Computed values

DFT (LDA) predicts that a (11-20)-oriented surface of Al1 In1 O3 [No. 161] (film 10.4 angstroms in thickness) has an IP of 6.97 eV.

PBE+D3(BJ) predicts that a neutral gallium interstitial in Ga4 S3 Se1 [No. 6] (32-atom supercell, referenced to the pure elements) (remark: doubtful: it includes the strain energy of another functional's geometry) has a ΔE_f of 2.10 eV.

DFT-PBEsol gives the (010) surface of W3Mo2 [Fmmm] (6.7 Å film) a work function φ of 4.91 eV.

DFT (r2SCAN) gives a sheet of 3R-NbSe2 [R3m] (3 layers) a density of states within about 0.2 eV of the Fermi energy of 0.845 states/eV per atom.

DFT-PBE predicts that a (11-20)-oriented surface of Ga1 Li1 S2 [No. 160] (film 5.4 angstroms in thickness) has a surface energy per unit area of 0.26 J/m2.

DFT (LDA) predicts that Ge5 Mo1 Si1 W2 [No. 5] has a cell volume per atom of 14.3 Å³/atom.

MACE-MPA-0 (machine-learned potential) gives a (1 0 0)-oriented surface of Bi2 O1 Se2 [No. 129] (film 6.1 angstroms in thickness) a surface energy per unit area of 0.49 J/m2.

HSE03 gives substitutional antimony on the cobalt site in Co1 Ga2 O4 [No. 141] (site fraction 1/4) (remark: doubtful: the moment doesn't fit the electron count, so bands are partly filled on this k-mesh) a calculated largest energy gap near the Fermi level of 1.917 eV, a calculated highest occupied to lowest unoccupied eigenvalue gap of 0.000 eV, a net spin magnetic moment per cell of 2.5 μ_B and a max. atomic spin moment m_s of 2.706 μ_B. As measured, undoped Co1 Ga2 O4 (spinel, Fd-3m) has a band gap of 3.55 eV.